Simulation summary

| compound | system | functional | remark | result |
|---|---|---|---|---|
| Ni(CO)4* → Ni(CO)3* + CO* on CH3-precovered (3.5 nm⁻²) Ni/Si-terminated NiSi(111) | 1.16 nm² cell | rev-vdW-DF2 | the layer rearranges into a higher form than its reference, and a lower one may exist | Ni-C distance in the transition state (breaking bond) 3.01 Å; magnitude of the transition state's imaginary frequency (rigid slab) 174 cm-1; net Bader charge on the adsorbate in the transition state -0.98 e; zero-point correction to the forward barrier -0.05 eV |
| the reaction Ni(CH2CHCH2)2* + H* → Ni(CH2CHCH2)* + CH3CHCH2* on Ni-terminated δ-Ni2Si(100) (axes b < a < c) precovered with 7.6 H per nm² | 1.05 nm² cell | rev-vdW-DF2 | the layer rearranges into a higher form than its reference, and a lower one may exist | Ni-C distance in the transition state (breaking bond) 2.10 Å; C-H distance in the transition state (forming bond) 1.52 Å; magnitude of the transition state's imaginary frequency (rigid slab) 760 cm-1; net Bader charge on the adsorbate in the transition state -0.29 e; zero-point correction to the forward barrier -0.07 eV |
| reaction Ni(EtCp)2* → Ni(EtCp)* + (EtCp)* on Al/Ni-terminated NiAl(110) precovered with 2.4 (EtCp) per nm² | 1.64 nm² cell | rev-vdW-DF2 | the layer rearranges into a higher form than its reference, and a lower one may exist; the search may have missed a lower arrangement of the layer; DFT didn't follow the whole path; the saddle is mainly another motion than the bond's breaking | Ni-C distance in the transition state (breaking bond) 2.19 Å; magnitude of the transition state's imaginary frequency (rigid slab) 65 cm-1; net Bader charge on the adsorbate in the transition state -0.97 e; zero-point correction to the forward barrier -0.11 eV |